Computed values

transition-state theory on HSE06-D3(BJ)//r²SCAN+rVV10 run on clean Si(001)-2×1, with one Sn atom just under the site, reaction SiH2Cl2(g) → SiHCl2* + H* (dissociative adsorption) at the two atoms of one dimer (bare Si and bare Si), 2.36 nm² cell (remark: r2SCAN+rVV10 missed its lab check on barriers) finished: log10 of the rate of crossing the barrier in s⁻¹ (from the gas at 1 Torr, per free site, 400 °C) = 3.3, log10 of the rate of crossing the barrier in s⁻¹ (from the gas at 1 Torr, per free site, 600 °C) = 2.9, log10 of the rate of crossing the barrier in s⁻¹ (from the gas at 1 Torr, per free site, 800 °C) = 2.7, log10 of the rate of crossing the barrier in s⁻¹ (from the gas at 1 Torr, per free site, 1000 °C) = 2.5, log10 of the rate constant of crossing the barrier in s⁻¹ (from the adsorbed state, 400 °C) = 10.9, log10 of the rate constant of crossing the barrier in s⁻¹ (from the adsorbed state, 600 °C) = 11.2
HSE06 ΔSCF on r²SCAN geometries run on non-crystalline Ga-Zn oxide of metal composition Ga:Zn = 5:1, Ga atom (neighbours O at 1.83, 1.86 and 1.88 Å; H at 1.57 Å; nearest metal Zn at 2.96 Å; 1.57 Å from the defect) at an O vacancy holding two H (charge +2; as one H on metal and a hydroxyl; the missing O was bonded to 2 Ga and 2 Zn; nearest metals Ga at 1.8 Å, Zn at 2.2 Å, Ga at 2.3 Å, Zn at 2.5 Å and Ga at 3.2 Å) (remark: not checked against measurements; a learned potential made the glass; without the cell's charged background, about 0.2 eV higher per unit of positive charge) finished: core-level Ga 2p binding-energy shift (relative to its element's mean in the defect-free film) = 0.05 eV